First-principles data

We ran r2SCAN+rVV10 on a RuAl(110)/FE-Hf0.5Zr0.5O2(001) (Pca2_1)/RuAl(110) junction at zero bias (short circuit) (8 cation planes thick, ordered alloy, CsCl-type RuAl strained to fit the film, abrupt single-domain model, polarization counted from cubic fluorite, with 1/2 O added and 1/2 H added for each outermost cation at its top interface, polarized away from the top interface, at the interface that the polarization points toward) (remark: not checked against measurements; the film reconstructed here) and found that its areal density of Zr(film)–Al(electrode) contacts is 6.3 per nm², its shortest Zr(film)–Al(electrode) distance is 2.79 Å, its mean interfacial bond length between film Zr and electrode Al is 3.04 Å, its areal density of Hf(film)–Al(electrode) contacts is 6.3 per nm², its shortest Hf(film)–Al(electrode) distance is 2.82 Å and its mean interfacial bond length between film Hf and electrode Al is 3.18 Å.